First-principles data

β-Si3N4(0001) surface with 6.0 Cl atoms and 6.0 NH groups per nm², etch step (*N)2(*NH)SiCl + HCl(g) + H2O(g) → (*N)(*NH)SiCl2 + *NH + H2O(g) (HCl breaking the Si-N back bond (to *N), with H2O as the proton's relay), supercell cross-section 1.50 nm² by rev-vdW-DF2//r²SCAN+rVV10 (remark: not checked against measurements) -> pre-reaction coadsorption energy of the two molecules (negative values indicate binding) -0.57 eV, net energy change from separated reactants to separated products at the best site located 0.93 eV